{"formula": "the reaction CH2C(CH)N* → CHC(CH)N* + H* on Mo(111)", "xc": "harmonic transition-state theory on rev-vdW-DF2", "remark": "this method missed its lab check on barriers", "log10(k1/s⁻¹), forward step, T = 200 °C": 5.5, "log10(k1/s⁻¹), forward step, T = 300 °C": 6.8, "log10(k1/s⁻¹), forward step, T = 400 °C": 7.7, "log10 of the reverse reaction rate per site in s⁻¹ at unit coverages and 300 °C": 3.8}
{"formula": "short-circuited WN(0001)/ZrO2(111)/WN(0001) capacitor with a polar Pca2_1 film and N-terminated electrodes", "case": "6-cation-layer monodomain film, abrupt interfaces, NiAs-type WN electrodes strained to match, cubic fluorite as the polarization reference", "xc": "LDA on r²SCAN+rVV10 geometries", "remark": "the same calculation in HSE06 missed its lab check; an electrode reconstructed", "electron barrier height for polarization directed away from the interface [eV]": 3.11, "Φn (P pointing toward the interface) [eV]": 2.32, "hole barrier Φh at the interface with negative bound polarization charge [eV]": 0.58, "depth of the valence-band maximum below the electrode Fermi level (P toward the interface) [eV]": 1.37}